DFT results

We ran DFT-r2SCAN on Pd5GeP in P4/mmm and found that its elastic stiffness coefficient c33 is 243.6 GPa, its elastic stiffness coefficient c44 is 45.21 GPa, its Poisson's ratio (Voigt–Reuss–Hill average) is 0.374, its longitudinal sound velocity v_l (polycrystalline) is 4.894 km s⁻¹, its polycrystalline shear wave velocity is 2.198 km s⁻¹ and its θ_D from elastic constants is 299.8 K.
We ran DFT-PBEsol on PtAu7 in I4/mmm and found that its elastic stiffness coefficient c33 is 209.9 GPa, its elastic stiffness coefficient c44 is 45.79 GPa, its Poisson's ratio (Voigt–Reuss–Hill average) is 0.423, its longitudinal sound velocity v_l (polycrystalline) is 3.417 km s⁻¹, its polycrystalline shear wave velocity is 1.251 km s⁻¹ and its θ_D from elastic constants is 165.3 K.
We ran DFT-PBEsol on Ga4InPSb4 in I-4 and found that its elastic stiffness coefficient c33 is 84.91 GPa, its elastic stiffness coefficient c44 is 39.54 GPa, its Poisson's ratio (Voigt–Reuss–Hill average) is 0.258, its Vickers hardness H_V from an empirical formula is 4.748 GPa, its longitudinal sound velocity v_l (polycrystalline) is 4.191 km s⁻¹ and its polycrystalline shear wave velocity is 2.395 km s⁻¹.
We ran DFT-r2SCAN on Zn3Ir4Si in I4/mmm and found that its elastic stiffness coefficient c33 is 359.9 GPa, its elastic stiffness coefficient c44 is 115.3 GPa, its Poisson's ratio (Voigt–Reuss–Hill average) is 0.308, its longitudinal sound velocity v_l (polycrystalline) is 5.051 km s⁻¹, its polycrystalline shear wave velocity is 2.661 km s⁻¹ and its θ_D from elastic constants is 374.2 K.
When CuCaOS in P63mc is calculated with DFT-PBEsol, the elastic stiffness coefficient c33 is 89.22 GPa, the elastic stiffness coefficient c44 is 26.79 GPa, the Poisson's ratio (Voigt–Reuss–Hill average) is 0.349, the longitudinal sound velocity v_l (polycrystalline) is 5.413 km s⁻¹, the polycrystalline shear wave velocity is 2.608 km s⁻¹ and the θ_D from elastic constants is 345.6 K.
When Ni2CoLa6Ba3 in P-31m is calculated with DFT-PBEsol, the elastic stiffness coefficient c33 is 29.55 GPa, the elastic stiffness coefficient c44 is 10.18 GPa, the Poisson's ratio (Voigt–Reuss–Hill average) is 0.329, the longitudinal sound velocity v_l (polycrystalline) is 2.399 km s⁻¹, the polycrystalline shear wave velocity is 1.211 km s⁻¹ and the θ_D from elastic constants is 123.4 K.
We ran DFT-PBEsol on GaAu2RuSc4 in R-3m and found that its elastic stiffness coefficient c33 is 202.3 GPa, its elastic stiffness coefficient c44 is 33.80 GPa, its Poisson's ratio (Voigt–Reuss–Hill average) is 0.347, its longitudinal sound velocity v_l (polycrystalline) is 4.450 km s⁻¹, its polycrystalline shear wave velocity is 2.152 km s⁻¹ and its θ_D from elastic constants is 274.7 K.
We ran DFT-HSE06 on In4Ti2Ca in I4/mmm and found that its elastic stiffness coefficient c33 is 130.2 GPa, its elastic stiffness coefficient c44 is 41.61 GPa, its Poisson's ratio (Voigt–Reuss–Hill average) is 0.263, its longitudinal sound velocity v_l (polycrystalline) is 4.543 km s⁻¹, its polycrystalline shear wave velocity is 2.577 km s⁻¹ and its θ_D from elastic constants is 303.8 K.
We ran DFT-HSE06 on CuNiSr2P2 in P-6m2 and found that its elastic stiffness coefficient c33 is 120.7 GPa, its elastic stiffness coefficient c44 is 41.29 GPa, its Poisson's ratio (Voigt–Reuss–Hill average) is 0.262, its longitudinal sound velocity v_l (polycrystalline) is 5.199 km s⁻¹, its polycrystalline shear wave velocity is 2.953 km s⁻¹ and its θ_D from elastic constants is 358.0 K.
When ScYCs2Se4 in P-3m1 (on the lattice of Cs2YScS4) is calculated with DFT-PBEsol, the elastic stiffness coefficient c33 is 125.5 GPa, the elastic stiffness coefficient c44 is 43.63 GPa, the Poisson's ratio (Voigt–Reuss–Hill average) is 0.296, the longitudinal sound velocity v_l (polycrystalline) is 4.373 km s⁻¹, the polycrystalline shear wave velocity is 2.352 km s⁻¹ and the θ_D from elastic constants is 262.6 K.
When Hf4Ta3 in I4/mmm is calculated with DFT-r2SCAN, the elastic stiffness coefficient c33 is 159.8 GPa, the elastic stiffness coefficient c44 is 48.33 GPa, the Poisson's ratio (Voigt–Reuss–Hill average) is 0.359, the longitudinal sound velocity v_l (polycrystalline) is 3.525 km s⁻¹, the polycrystalline shear wave velocity is 1.654 km s⁻¹ and the θ_D from elastic constants is 202.9 K.
When BeCd3S2Se2 in R3m is calculated with DFT-r2SCAN, the elastic stiffness coefficient c33 is 118.9 GPa, the elastic stiffness coefficient c44 is 15.26 GPa, the Poisson's ratio (Voigt–Reuss–Hill average) is 0.363, the longitudinal sound velocity v_l (polycrystalline) is 4.152 km s⁻¹, the polycrystalline shear wave velocity is 1.925 km s⁻¹ and the θ_D from elastic constants is 223.3 K.